First-principles data

- chlorine interstitial defect at the interface of SiO₂ with silicon (111), abrupt model, 1.95×10¹⁴ per cm²: DFT (r2SCAN) (remark: another sort of site lies lower; energies inside the insulator are largely the cost of charging the slab; a lone dopant may differ; an idealized interface; this method failed its lab check) relative energy of an interstitial in bulk silicon (main interface site as zero) 2.06 eV, energy of the interstitial configuration at the interface, measured from the primary interface site 0.00 eV, ΔE_site (O-substitutional, at interface, main interface site = 0) -0.75 eV, energy at the O site in bulk SiO₂ relative to the main interface site 0.59 eV, interstitial site energy in the bulk-like region of SiO₂, referenced to the main interfacial site 1.26 eV